r²SCAN run on Al2Ga2Mn3 in C2/m, monoclinic finished: average volume per atom = 14.1 Å³ per atom